Calculated properties

r2SCAN+rVV10 predicts that a surface Rh atom (bonded to 9 Rh, and to 2 C of the adsorbate; 0.2 Å above the adsorbate-free surface's top heavy atom) beside intact adsorbed Pt(MeCp)Me3 on clean Rh(111) surface (adsorption density 1.01 nm⁻²) (remark: partly dissociated, with a bond stretched by over 18%) has a shortest bond length Rh-Rh of 2.63 Å, a longest bond length Rh-Rh of 2.79 Å, a shortest bond length Rh-C (to the adsorbate) of 2.16 Å and a longest bond length Rh-C (to the adsorbate) of 2.18 Å.